formula & space group & case & method & remark & result & observed \\
\hline
GeSb2Se2Te2 & R3m & neutral Te vacancy (6-fold site), 28-atom cell, from the pure elements & SevenNet-0 (machine-learned potential) & doubtful: it includes the strain energy of another functional's geometry & ΔE$_{f}$ 1.3 eV & - \\
rock-salt sodium chloride & Fm$\bar{3}$m & (110) slab, 4.0 Å film & PBEsol & - & theoretical min. direct gap 4.535 eV & bulk NaCl (Fm-3m): band gap 8.72 eV (from Wannier series limit, n=1 and 2 lines, optical exciton series) \\
tetragonal gamma-lithium aluminate & - & (001) slab, 9.4 Å film & LAK & doubtful: it includes the strain energy of another functional's geometry & γ$_{surf}$ 1.8 J/m^2 & - \\
Sc2O2Se & I4/mmm & - & PBEsol & - & B$_{0}$ 106 GPa & - \\
alpha-quartz silica & P3$_{2}$21 & (0001) slab, 5.5 Å film & PW91 & - & ionization potential 8.3 eV & SiO2 (amorphous): ionisation energy 9.4 eV \\
cubic silver oxide & Pn$\bar{3}$m & (111) slab, 8.2 Å film & WC & doubtful: it includes the strain energy of another functional's geometry & γ$_{surf}$ 0.6 J/m^2 & - \\
W$_{2}$MoS$_{5}$Se & Cm & - & LDA & - & electron band mass 0.65 m₀ & - \\
TiSiO$_{4}$ (titanium orthosilicate) & I4$_{1}$md & - & PBE & - & harmonic average of the effective mass of holes over crystal directions 1.585 m₀; maximum zone-centre phonon frequency ω$_{max}$ of the modelled cell 848.6 cm⁻¹ & - \\